Calculated properties

compound & case & method & remark & result \\
\hline
an O vacancy in amorphous InGaZnO4 & 168-atom sample no. 8 & HSE06 + transition-state theory with r²SCAN prefactors & a learned potential made the glass; not checked against measurements; corrected for the glass's own relaxation; a lower path may be missing & log10 D$_{eff}$ [cm²/s] (T = 200 °C, E$_F$ = CBM, trapping at q = 0) -16.6; log10 D$_{eff}$ [cm²/s] (T = 300 °C, E$_F$ = CBM, trapping at q = 0) -14.0; log10 D$_{eff}$ [cm²/s] (T = 400 °C, E$_F$ = CBM, trapping at q = 0) -12.2 \\
cation–anion codoped Pca2₁ ZrO$_2$ (Y on 3.12% of cation sites, Cl on 1.56% of anion sites) & 0 GPa, one Zr$_{31}$YO$_{63}$Cl quasirandom supercell, spatially uniform +P to −P switching, tetragonal pathway & r²SCAN+rVV10 & not checked against measurements & polarization switching barrier 50.2 meV per formula unit; energy of the switched state referenced to the as-built state, dopants staying on the same sites 5.9 meV per formula unit; half the switched polarization along c 52.6 μC/cm2 \\